Computed values

am-SiO2 with a surface concentration of 4.1 Si-CH3 moieties per nm², O atom (bonded to O and Si of the surface) of adsorbed atomic O, coverage 0.69 per nm² / r2SCAN ΔSCF on r2SCAN+rVV10 geometries (remark: not checked against measurements; one small patch, and a learned potential made the glass; at best metastable, as a reacted form is lower; a bond of the surface opens; less sure, as electrons probably drifted into a level that the hole pulls down) / ΔE_B(O 1s) relative to O bound to 2 H in H2O(g) -1.74 eV / electronic relaxation part of the oxygen 1s XPS shift, referenced to O attached to 2 H in H2O vapour -3.00 eV
a free-standing (010) film of 5 cation layers cut from polar orthorhombic (Pmn21) HfO2, indexed on a 3.4 × 5.1 × 3.8 Å cell, bare / r2SCAN+rVV10 (remark: not checked against measurements) / polar displacement in the middle of the film as a fraction of the bulk value, along the bulk displacement direction 89 % / mid-film cation–anion polar displacement (in-plane magnitude) 0.281 Å / size of the out-of-plane polar shift between the cation and anion sublattices in the middle of the film 0.004 Å
amorphous Ga-Zn-O with Ga:Zn = 1:2, O atom (bonded to 1 Ga and 3 Zn; 3.18 Å from the defect) at an O vacancy holding one H (charge -1; as H on metal; the missing O was bonded to 2 Ga and 2 Zn; nearest metals Ga at 1.8 Å, Zn at 2.6 Å, Zn at 2.8 Å, Zn at 3.3 Å and Zn at 3.4 Å) / HSE06 on r2SCAN geometries (remark: such values missed their lab check; a learned potential made the glass; metals trap two of the electrons, and in HSE06 such forms are almost never as stable as charge +1; includes a lasting rearrangement of the glass) / C_Q (e²qQ/h) of ¹⁷O 2.68 MHz
amorphous InGaZnO4 (a-InGaZnO4), Zn atom (neighbours O at 1.95, 1.96 and 2.00 Å; H at 1.63 Å; nearest metal Ga at 2.95 Å; 1.63 Å from the defect) at an O vacancy holding two H (charge 0; as two H on metals; the missing O was bonded to 2 Ga and 1 Zn; nearest metals Ga at 1.9 Å, Zn at 2.1 Å, Ga at 2.5 Å, Ga at 3.1 Å and Zn at 3.4 Å) / LAK ΔSCF on r2SCAN geometries (remark: not checked against measurements; a learned potential made the glass) / E_B(Zn 2p) − ⟨E_B(Zn 2p, defect-free film)⟩ -0.01 eV
SiO2-on-silicon system with (001) substrate orientation, O atom (bonded to 2 Si at 1.61 to 1.62 Å with an angle of 139°; 5.7 Å into the amorphous SiO2 from the interface) in a stack / HSE06 ΔSCF (remark: atoms' shifts narrowly missed their lab check; one small model of the interface) / O 1s chemical shift from the average binding energy in the bulk-like region of the amorphous SiO2 -0.03 eV
SiFI3* ⟶ SiI3* + F* dissociation on the mixed Ru/Si-terminated (110) facet of RuSi (CsCl type) / harmonic transition-state theory on r2SCAN+rVV10//rev-vdW-DF2 (remark: the same calculation in rev-vdW-DF2 missed its lab check on barriers; only an estimate, as no saddle converged; further bonds break past the saddle) / decadic logarithm of the forward rate coefficient in s⁻¹ at 200 °C 7.1 / decadic logarithm of the forward rate coefficient in s⁻¹ at 300 °C 8.2 / decadic logarithm of the forward rate coefficient in s⁻¹ at 400 °C 9.0 / lg(k_rev/s⁻¹) at 300 °C, site-normalised, unit coverages 0.3 / log10 of the reactive sticking coefficient at 300 °C 0.0
Si (Fd-3m), Ga on Si's site at the 30° Shockley partial, Burgers vector 1/6⟨112⟩, line along ⟨110⟩, glide plane (111), core structure: glide set, with its core atoms paired along the line, one defect per 15.4 Å of line / r2SCAN / nearest-neighbor distance of Ga in bulk, q = -1 2.38 Å / Löwdin partial charge of Ga in the bulk for the -1 charge state -0.26 e
an isolated pair of neutral F and Sb atoms, lowest electronic state found, positive if the Sb end is positive / scalar-relativistic r2SCAN / dipole moment at R = 0.2 Å -1.54 D / dipole moment at R = 0.25 Å -2.15 D / dipole moment at R = 0.3 Å -2.79 D / dipole moment at R = 0.35 Å -3.66 D / dipole moment at R = 0.4 Å -3.30 D / dipole moment at R = 0.45 Å -2.72 D
dissociation of gas-phase SiCl2Br2⁺ into SiCl2Br⁺ and Br / ωB97M-V//ωB97X-D3(BJ) (remark: not checked against measurements) / E_diss at 0 K 1.08 eV
gaseous CoMe2⁺, cation of: dimethylcobalt / ωB97M-V//ωB97X-D3(BJ) / multiplicity of the most stable spin state 3
cubic gallium phosphide, Zn_Ga-O_P pair, net spin 0 μB at charge 0 and 1 μB at charge -1 / HISS (remark: one charge is never the lowest (negative U); such values missed their lab check) / ΔE_rel at q = 0, initial geometry q = -1 0.82 eV
amorphous In-Ga oxide (In:Ga = 1:1), O atom (bonded to 1 In and 2 Ga; 3.20 Å from the defect) at an O vacancy (charge 0; the missing O was bonded to 1 In and 2 Ga; nearest metals Ga at 1.6 Å, In at 2.2 Å, Ga at 3.1 Å, Ga at 3.7 Å and In at 3.8 Å) / LAK on r2SCAN geometries (remark: such values missed their lab check; a learned potential made the glass) / C_Q (e²qQ/h) of ¹⁷O -5.12 MHz
amorphous In-Ga-Zn-O (In:Ga:Zn = 2:1:1), Ga atom (bonded to 5 O; 3.30 Å from the defect) at an O vacancy (charge 0; the missing O was bonded to 3 In; nearest metals In at 1.7 Å, In at 1.9 Å, In at 2.3 Å, In at 3.1 Å and Ga at 3.3 Å) / HSE06 on r2SCAN geometries (remark: such values missed their lab check; a learned potential made the glass) / NQCC C_Q for Ga-71 15.4 MHz
amorphous In-Ga-Zn-O (In:Ga:Zn = 1:2:1), nearest metal to an H on metal at interstitial H (charge -1) / LAK on r2SCAN geometries (remark: such values missed their lab check; a learned potential made the glass; most sites include a lasting rearrangement of the glass; most sites probably have a lower form) / maximum absolute ⁷¹Ga quadrupolar coupling constant C_Q among 5 sites where that atom is Ga 26.9 MHz / 1σ spread of the ⁷¹Ga NQCC (C_Q, absolute value) across 5 Ga-occupied sites 6.7 MHz
Co (cobalt) (#225), free-standing (111) nanofilm (thickness 1.4 nm), 7 atomic layers / RPBE on rescaled PBEsol geometries (remark: this method missed its lab check on elements' work functions) / work function 4.82 eV
alpha-alumina, point defect Zr_Al, charge +1, no free-carrier scattering, 1e20 defects/cm³, averaged over directions / r2SCAN + T-matrix and Boltzmann transport (remark: this method missed its lab check on dopants that give free carriers; the defect's scattering is probably a little low) / 200 K lattice thermal conductivity 46.5 W m⁻¹ K⁻¹ / 400 K lattice thermal conductivity 21.4 W m⁻¹ K⁻¹ / 600 K lattice thermal conductivity 14.7 W m⁻¹ K⁻¹
zinc-blende boron phosphide, point defect Ge_P, charge -1, no free-carrier scattering / r2SCAN + T-matrix and Boltzmann transport (remark: this method missed its lab check on dopants that give free carriers) / threshold defect concentration (10% decrease in lattice thermal conductivity κ_lat, 300 K) 2.6e+18 cm^-3 / threshold defect concentration (50% decrease in lattice thermal conductivity κ_lat, 300 K) 5.8e+19 cm^-3
bare Cu(111) vs. methylated amorphous SiO2 standing in for SiOCH, σ(Si-CH3) = 2.8 nm⁻², σ(OH) = 1.4 nm⁻², initial uptake of bis(cyclopentadienyl)ruthenium after the inhibitor acetylacetone (enol) (100 Pa; a full layer wherever it stays), precursor at 10 Pa / transition-state theory on rev-vdW-DF2//r2SCAN+rVV10 (no better than guessing on published processes) (remark: this method missed its lab check on sticking probabilities; first steps on ideal surfaces, not a film's selectivity; one patch of a glass that a learned potential made; the slab may have a lower form; this approach missed its lab check on selectivity; uptake on Cu(111) is rough; uptake on SiOCH may be too low) / orders of magnitude by which uptake on Cu(111) is faster than on SiOCH at 150 °C 14.1 / orders of magnitude by which uptake on Cu(111) is faster than on SiOCH at 250 °C 10.6 / orders of magnitude by which uptake on Cu(111) is faster than on SiOCH at 350 °C 8.5
Rh(CH3C(O)CHC(CH2)O)(CO)2 adsorbed on a (211)-oriented rhodium substrate / RPBE//rev-vdW-DF2 (remark: the same calculation in rev-vdW-DF2 missed its lab check) / reaction energy to form it from solid rhodium and gaseous CH4, H2O and H2 9.18 eV
gas-phase dissociation La(SiH3)3⁻ → La(SiH3)2⁻ (rearranged) + SiH3 / ωB97M-V//ωB97X-D3(BJ) (remark: not checked against measurements) / E_diss at 0 K 2.25 eV
gaseous tBu-amd, name: the neutral radical of the N,N'-di-tert-butylacetamidinato ligand / ωB97M-V//ωB97X-D3(BJ) / N 2p character of the orbital vacated on vertical ionization 64 % / C 2p character of the orbital vacated on vertical ionization 21 % / N 2s character of the orbital vacated on vertical ionization 8 % / r_rms of the orbital vacated on vertical ionisation 1.7 Å
neutral Ti atom interacting with a neutral Pd atom in vacuum, lowest electronic state found, relative to the separate atoms / scalar-relativistic CCSD(T) (remark: not checked against measurements) / pair interaction energy at an interatomic distance of 0.7 Å 543.8 eV / pair interaction energy at an interatomic distance of 0.8 Å 310.8 eV / pair interaction energy at an interatomic distance of 0.9 Å 184.5 eV / pair interaction energy at an interatomic distance of 1 Å 112.6 eV / pair interaction energy at an interatomic distance of 1.1 Å 69.50 eV / pair interaction energy at an interatomic distance of 1.2 Å 42.20 eV
aqueous conversion of [WO(OH)2(H2O)3]⁺ (distorted octahedral, doublet) to [WO(OH)2(H2O)2]⁺ (square pyramidal, doublet), balanced by liquid water / r2SCAN-D4/SMD//B3LYP-D4 with no outer waters (remark: not checked against measurements) / ΔG⦵ at 25 °C 12.0 kJ/mol
a 3-atom Ir cluster on monolayer MoTe2, lowest flat-lying form / r2SCAN+rVV10 (remark: the flat form isn't level) / shortest Ir-Ir internuclear distance in the cluster 2.41 Å / min. distance to a surface tellurium atom 2.49 Å / Q_Bader of the cluster -0.98 e / Hirshfeld-partitioned net spin moment on the supported cluster 1.2 μB / adhesion energy from a single-point free-cluster reference at the supported geometry (positive if bound) 5.38 eV